DFT results

Formula	Symmetry	Case	Method	Remark	Result	lab value
Li2AgSb	Cmcm	(100) surface, 12.1 Å film	SCAN	-	computed smallest direct gap 0.560 eV	-
NiPdSi4	R-3m, rhombohedral	-	MACE-MPA-0 (machine-learned potential)	doubtful: it relaxed to a cell whose proportions differ from the given one's by over 8%	cell volume per atom 15 A^3/atom	-
Au(111)	-	9.4-Å-thick slab	PBEsol	-	γ_surf 1.0 J m-2	Au (fcc, Fm-3m): mean surface energy = 1.4 J/m² (solid surface tension)
NbTiN2(11-20)	P3m1, trigonal	8.0-Å-thick slab	PBE	-	γ_surf 1.3 J m-2	-
alpha-ZrSi(010)	Pnma, orthorhombic	3.8-Å-thick slab	PBE	-	average DOS within approximately ±0.2 eV of the Fermi level 0.598 states/eV per atom	-
AgSc	-	(110)-oriented slab, approx. thickness 10 Å, Mg instead of the outermost Sc	PBEsol	-	computed energy band gap 0.0 eV	-
1T-TiSe2	-	isolated sheet, 2L	PBE+D3(BJ)	-	cleavage energy E_cl 0.6 J m-2	-
ZnMgCdO3	P1, triclinic	-	MACE-MPA-0 (machine-learned potential)	-	Voigt–Reuss–Hill shear modulus 30.40 GPa; VRH Young's modulus 82.75 GPa; frequency of the highest optical mode at Γ in the computed cell 528.0 cm^-1; mixing energy relative to CdZn2O3 and CdMg2O3 in the R3 structure -2.404 meV per atom; VRH Poisson's ratio 0.361; v_L (polycrystal) 5.271 km s⁻¹	-
Al2GaInN4	P3m1, trigonal	yttrium at the indium position, on 1 of 4 sublattice sites	MACE-MPA-0 (machine-learned potential)	-	substitution energy -2.5 eV	-
SnZrS4	P-3m1, trigonal	neutral sulfur-on-tin antisite, calculated in a cell of 24 atoms	PBE+D3(BJ)	-	mean outward NN displacement Δr around the defect -0.092 angstrom; max. displacement of host atoms 0.094 angstrom	-
orthorhombic NiGe(010)	-	3.5-Å-thick slab	PBE	-	mean nearest-neighbour distance 2.390 angstrom; z_max − z_min of the slab's atomic positions 2.651 angstrom; minimum nearest-neighbour distance 2.390 angstrom	-
NbTa5N6	Pm, monoclinic	neutral interstitial carbon atom, supercell size: 24 atoms, reference: pure elements	PET-OMat-S (machine-learned potential)	-	formation enthalpy 3.0 eV	-